According to GGA-PBEsol, SnIr₂Sc₃ (space group No. 123) has an atomic volume of 18.3 Å^3/atom.